r2SCAN+rVV10 predicts that Mn5Si3-type Si₃Y₅ has a density of 4.47 g/cm³, a formation energy ΔE_cp relative to the most competing phases of -53 meV per atom, a crystal binding energy relative to isolated atoms of 5.32 eV per atom and a N(E_F) of 0.51 per eV per atom. In the lab, it shows a density of 4.46 g/cm³ (Mn5Si3 type).

r2SCAN+rVV10 gives Bi₂CaLi₂ (I4/mmm, no. 139) a calculated E_g of 0.0 eV.

r2SCAN gives Ce₄Rh₃ (I4̄3d, no. 220) a calculated E_g of 0.0 eV.

r2SCAN gives cadmium germanium nitride (CdGeN₂) (I4̄2d, no. 122) an ε_inf of 6.29, a lowest optical phonon frequency at Γ of 118 1/cm and a top of the phonon spectrum at Γ with the LO–TO correction applied of 809 1/cm.

r2SCAN predicts that Ba₂H₅Ru (I4mm, no. 107) has a net spin moment of 0.1 Bohr magnetons per atom.

r2SCAN gives Ta2V3Ga (P63/mmc) a net spin moment of 0.0 Bohr magnetons per atom.

PBEsol predicts that BeGeLi (P6̄m2, no. 187) has a formation energy per atom of -0.1 eV per atom.

DD-r2SCANH with spin-orbit coupling gives strontium nitride hydride (Sr₂NH) (R3̄m, no. 166) a DD-r2SCANH minimum direct gap minus fundamental gap of 0.00 eV.

r2SCAN gives NbPbS₂ (P6₃/mmc, no. 194) a smallest principal value of the phonon-limited resistivity tensor at 300 K of 14.61 μΩ cm, an electrical resistivity anisotropy ratio (max/min) of 3.29, an electrical resistivity due to phonon scattering at 77 K, calculated with Ziman's formula and the r2SCAN functional of 3.39 μΩ cm, a temperature coefficient of resistivity (TCR) due to electron-phonon scattering at 300 K, calculated with r2SCAN of 0.37 % per K, a τ_Drude (300 K, r2SCAN) of 13.8 fs and a plasma energy ħω_p (r2SCAN) of 4.31 eV.

r2SCAN+D4 gives Sb2O2(SO4) (C2) (orbitals: O S Sb) a proportion of antimony p states at the bottom of the conduction band of a free-standing single layer of 71 %.

r2SCAN+rVV10 gives rock-salt lanthanum nitride (Fm3̄m, no. 225) a formation energy per atom of -1.6 eV per atom. As measured, LaN (Fm-3m) has a formation enthalpy of -72 kcal/mol (NaCl type).

PBE gives Pb₂Pd (Pa3̄, no. 205) a formation energy per atom of -0.1 eV per atom.